Calculated properties

ordered Hf₀.₅Zr₀.₅O₂ [Pc, #7], fluorine–hydrogen defect pair (F_O–Hᵢ), O site, 1 Hf + 2 Zr neighbours at a mean 2.11 Å, net moment 1 μB at charge -1 and 0 μB at charge -2
functional: HSE06
remark: one charge is never the lowest (negative U); one vibration describes it poorly; from an extrapolated curve; such values missed their lab check
Huang Rhys factor (charge -2, from the geometry of charge -1): 70

monoclinic HfO₂, tin–hydrogen defect pair (Sn_Hf–Hᵢ), spin magnetic moments of 1 and 0 μB in charge states 0 and -1, respectively, metastable in charge state 0
functional: DD-r²SCAN
remark: one charge is never the lowest (negative U); it has rearranged away from the named sites; one vibration describes it poorly; such values missed their lab check
Huang Rhys factor (charge 0, from the geometry of charge -1): 50
effective phonon energy (charge 0, along the 0/-1 configuration coordinate): 31 meV
Huang Rhys factor (charge -1, from the geometry of charge 0): 47
effective phonon energy (charge -1, along the 0/-1 configuration coordinate): 39 meV
emission width at 0 K (electron capture at charge 0): 0.58 eV

low quartz (SiO₂), fluorine–sulfur defect pair (F_O–S_O), spin magnetic moments of 1 and 0 μB in charge states 0 and -1, respectively, metastable in charge state 0
functional: r²SCAN
remark: it has rearranged away from the named sites; one charge is never the lowest (negative U); one vibration describes it poorly; such values missed their lab check
Huang Rhys factor (charge 0, from the geometry of charge -1): 75
effective phonon energy (charge 0, along the 0/-1 configuration coordinate): 20 meV
Huang Rhys factor (charge -1, from the geometry of charge 0): 96
effective phonon energy (charge -1, along the 0/-1 configuration coordinate): 31 meV
emission width at 0 K (hole capture at charge -1): 0.51 eV

β-Si₃N₄, hydrogen–hydrogen defect pair (Hᵢ–Hᵢ), M_tot = 0 μ_B at q = +2, M_tot = 1 μ_B at q = +1
functional: DD-r²SCAN
remark: one charge is never the lowest (negative U); the pair isn't bound at some charges; one vibration describes it poorly; from an extrapolated curve; such values missed their lab check
Huang Rhys factor (charge +1, from the geometry of charge +2): 25

hexagonal GaN, phosphorus–fluorine defect pair (P_N–Fᵢ), M_tot = 0 μ_B at q = +1, M_tot = 1 μ_B at q = 0
functional: r²SCAN
remark: one charge is never the lowest (negative U); one vibration describes it poorly; from an extrapolated curve; such values missed their lab check
Huang Rhys factor (charge 0, from the geometry of charge +1): 66

diamond cubic Si, gold–silicon defect pair (Au_Si–Siᵢ), M_tot = 0 μ_B at q = +1, M_tot = 1 μ_B at q = 0
functional: DD-r²SCAN
remark: it has rearranged away from the named sites; one charge is never the lowest (negative U); one vibration describes it poorly; from an extrapolated curve; such values missed their lab check
Huang Rhys factor (charge 0, from the geometry of charge +1): 18

theta-Al₂O₃, aluminum-site vacancy, on Al bonded to 4 O at 1.77 Å on average, magnetization 2 μB per cell at charge +1 and 3 μB per cell at charge 0
functional: HISS
remark: the spin is unsure; one vibration describes it poorly; such values missed their lab check
Huang Rhys factor (charge +1, from the geometry of charge 0): 13
effective phonon energy (charge +1, along the +1/0 configuration coordinate): 168 meV
effective phonon energy (charge 0, along the +1/0 configuration coordinate): 47 meV